DFT results

Crystal	Case	Theory	Remark	Result
gaseous TaOCl2	name: dichlorooxotantalum	binary-encounter-Bethe (BEB) theory on Hartree-Fock orbitals with an ωB97M-V threshold	not checked against measurements; Hartree-Fock's electronic state may differ from DFT's	total EI cross section (70 eV) 10.9 Å²; total EI cross section (100 eV) 10.7 Å²; total EI cross section (200 eV) 8.65 Å²; total EI cross section (500 eV) 5.14 Å²; total EI cross section (1000 eV) 3.13 Å²
α-cristobalite SiO2(101) with 4.9 single Si-OH groups per nm²	reaction O-AlEt2* → O-AlHEt* + CH2=CH2 (β-hydride elimination; following O-H* + AlEt3 → O-AlEt2* + C2H6; the grafted Al is bonded to one O and one OH of the surface), lateral cell area of 1.63 nm²	transition-state theory on rev-vdW-DF2//r2SCAN+rVV10	not checked against measurements	log10 of k in 1/s for the activated step at a temperature of 100 °C -10.3; log10 of k in 1/s for the activated step at a temperature of 200 °C -5.4; log10 of k in 1/s for the activated step at a temperature of 300 °C -2.1; log10 of k in 1/s for the activated step at a temperature of 400 °C 0.2